DFT (r2SCAN) predicts that Ga2In2BAs5 (Cm) (+1% uniaxial deformation along [100]) has an energy relative to the unstrained cell of 0.912 meV/atom and a uniaxial stress, positive in tension of 1.308 GPa.
DFT (r2SCAN) gives Pt2In3 (P-3m1) (-3% uniaxial strain along [0001]) (remark: doubtful) an energy relative to the unstrained cell of 8.130 meV/atom.
DFT-PBEsol gives TiSiC2 (P63mc) (under +1.2% shear between [0001] and [11-20]) an energy relative to the unstrained cell of 0.278 meV/atom and a shear stress of 0.642 GPa.
DFT-PBEsol predicts that CdBa2As2 (Ibam) (under +3% shear between [001] and [010]) has an energy relative to the unstrained cell of 1.233 meV/atom and a shear stress of 0.414 GPa.
MACE-MPA-0 (machine-learned potential) predicts that AgScCa2S4 (P2/m) (-1.2% uniaxial deformation along [100]) has an energy relative to the unstrained cell of 0.776 meV/atom and a uniaxial stress, positive in tension of -0.969 GPa.
DFT (r2SCAN) predicts that Zn2PN3 (Cmc21) (+2% biaxial strain in the (001) plane) has an energy relative to the unstrained cell of 10.01 meV/atom and a mean in-plane stress, positive in tension of 7.592 GPa.
SG4 predicts that AlAuSc (P-62c) (+1.6% (10-10) biaxial strain, out-of-plane dimension fixed) (remark: doubtful: the k-mesh, or the interpolation on it, may be too coarse) has an energy relative to the unstrained cell of 6.907 meV/atom.
PET-OMAD-S (machine-learned potential) gives ZrSrO3 (Pnma) (+2.4% uniaxial deformation along [100]) an energy relative to the unstrained cell of 4.803 meV/atom and a uniaxial stress, positive in tension of 4.671 GPa.
DFT-PBEsol predicts that Zn3Cd2S2Te3 (R3m) ((0001)-plane biaxial strain: -2%) has an energy relative to the unstrained cell of 6.935 meV/atom and a mean in-plane stress, positive in tension of -1.976 GPa.
vdW-DF3-opt1 predicts that Sc2CI2 (P-3m1) ((0001)-plane biaxial strain: -1.5%) has an energy relative to the unstrained cell of 5.394 meV/atom and a mean in-plane stress, positive in tension of -2.615 GPa.
CHGNet 0.3.0 (machine-learned potential) predicts that Al2CuPtTi2 (P-6m2) (-2.4% [1-100] uniaxial strain, lateral dimensions fixed) has an energy relative to the unstrained cell of 5.027 meV/atom and a uniaxial stress, positive in tension of -4.686 GPa.
BEEF-vdW predicts that Hg4Mg3Se2Te5 (R3m) (-1.6% uniaxial deformation along [0001]) has an energy relative to the unstrained cell of 1.247 meV/atom and a uniaxial stress, positive in tension of -0.717 GPa.
SevenNet-l3i5 (machine-learned potential) predicts that AlFe3 (I4/mmm) ((001)-plane biaxial strain: -2%) has an energy relative to the unstrained cell of 2.513 meV/atom and a mean in-plane stress, positive in tension of -1.311 GPa.
MACE-MPA-0 (machine-learned potential) gives Pt5Yb (P6/mmm) (+2.4% [0001] uniaxial strain, lateral dimensions fixed) an energy relative to the unstrained cell of 10.62 meV/atom and a uniaxial stress, positive in tension of 7.401 GPa.
MACE-MPA-0 (machine-learned potential) gives Fe3AlInSi3 (P-1) (+2% biaxial strain in the (001) plane) an energy relative to the unstrained cell of 8.584 meV/atom and a mean in-plane stress, positive in tension of 5.109 GPa.
PET-OMat-S (machine-learned potential) predicts that La3NbO7 (Pnma) (-1.2% biaxial strain in the (100) plane) has an energy relative to the unstrained cell of 2.712 meV/atom and a mean in-plane stress, positive in tension of -2.345 GPa.
r²SCAN+D3(BJ) predicts that C5H4N2Se2 (P21/m) (+2% biaxial strain in the (010) plane, other dimensions held) has an energy relative to the unstrained cell of 1.792 meV/atom and a mean in-plane stress, positive in tension of 1.064 GPa.
MEAM (force field) predicts that VPd5 (Cmmm) (-2.4% biaxial strain in the (100) plane) has an energy relative to the unstrained cell of 10.60 meV/atom and a mean in-plane stress, positive in tension of -5.112 GPa.
DFT-PBEsol gives Au2AgIn2Sn (R3m) (-2.4% biaxial strain in the (0001) plane) (remark: doubtful) an energy relative to the unstrained cell of 6.998 meV/atom.
PET-OMat-S (machine-learned potential) predicts that Al6Cu2NiPt (P3m1) (+1% (0001) biaxial strain, out-of-plane dimension fixed) has an energy relative to the unstrained cell of 2.516 meV/atom and a mean in-plane stress, positive in tension of 2.619 GPa.
EAM (force field) predicts that Al3NiCuPt3 (I4mm) ((100)-plane biaxial strain: -1%) has an energy relative to the unstrained cell of 2.255 meV/atom and a mean in-plane stress, positive in tension of -2.540 GPa.
DFT-PBEsol predicts that A15 IrTi3 (+1.5% uniaxial deformation along [110]) has an energy relative to the unstrained cell of -0.589 meV/atom and a uniaxial stress, positive in tension of 0.446 GPa.
DFT-PBEsol predicts that TaAsP (P2/c) (+1.6% uniaxial deformation along [010]) has an energy relative to the unstrained cell of 2.829 meV/atom and a uniaxial stress, positive in tension of 3.602 GPa.
DFT-PBEsol predicts that orthorhombic antiperovskite Sr3SiO (under +2.25% shear between [010] and [001]) has an energy relative to the unstrained cell of 1.371 meV/atom and a shear stress of 0.781 GPa.